First-principles data

formula	symmetry	system	functional	remark	result
BaGa2GeO6	R-3	-	GGA-PBEsol	-	lowest zone-center optical phonon frequency (negative if imaginary) 67.32 cm⁻¹
zinc polonide	P6$_3$mc	-	HSE	without LO-TO splitting	maximum zone-center phonon frequency (no LO-TO splitting) 161 cm⁻¹
C$_8$H$_8$O$_2$Te$_2$	P$\bar{1}$	(001)-plane biaxial strain: -0.5%	HSE06+D3	-	lattice parameter along the a axis 4.067 Å; b-axis lattice constant 5.898 Å; c lattice constant 10.50 Å; crystal density 2.646 g/cm3; mean NN distance 1.240 Å; d$_{min}$(Te–first shell) 2.066 Å
MnFeCo$_3$Ni$_2$Pd	C2/m	-	GGA-PBEsol	-	total magnetic moment per atom 1.47 μB/atom